First-principles data

titanium(IV) carbide (space group Fm-3m, No. 225), germanium diffusing interstitially; r2SCAN; Bader charge of Ge (in the lowest state): -0.51 e; magnetic moment of Ge (in the lowest state): 0 μB; relaxation volume (in the lowest state): 19.6 Å³; shortest Ge-C distance (in the lowest state): 1.99 Å; shortest Ge-Ti distance (in the lowest state): 2.35 Å
baddeleyite (zirconium oxide), germanium-calcium pair (Ge_{Zr}–Ca_{Zr}), charge -2, atom: Ge with 6 O at 1.82 to 2.08 Å, part of the defect; r2SCAN; Bader charge of Ge (ground state): 2.48 e
rutile germanium oxide, silver on the germanium site (Ag_{Ge}), charge +1, atom: Ge with 6 O at 1.86 to 1.90 Å, 3.5 Å from the defect; r2SCAN; Bader charge of Ge (ground state): 2.59 e; change in the Bader charge of Ge (from the perfect crystal): 0.01 e
PtAl2 (space group Fm-3m), Ge migration by the vacancy mechanism, on Al's site, paired with a vacancy of Al; r2SCAN; Bader charge of Ge (at the transition state): 0.38 e; magnetic moment of Ge (at the transition state): 0 μB; relaxation volume (at the transition state): -1.0 Å³; shortest Ge-Pt distance (at the transition state): 2.38 Å; shortest Ge-Al distance (at the transition state): 3.02 Å